| compound | space group | method | bulk modulus [GPa] |
|---|---|---|---|
| Co5AgCu | I4mm | SevenNet-0 (machine-learned potential) | 179 |
| LuAlB2O6 | R-3 | MACE-MPA-0 (machine-learned potential) | 177 |
| Pd2CuSn4 | R-3m | PET-MAD-S 1.6 (machine-learned potential) | 85 |
| CrFe2Ni9 | P4/mmm | SevenNet-l3i5 (machine-learned potential) | 197 |
| Ca2TiSe4 | Cmmm | SevenNet-l3i5 (machine-learned potential) | 38 |
| WMn2AlB4 | Pmmm | MACE-MPA-0 (machine-learned potential) | 237 |
| Ta3VRh2 | Fmm2 | PET-OMat-S (machine-learned potential) | 207 |
| Cu2AgIn4 | R-3m | DFT-r2SCAN | 71 |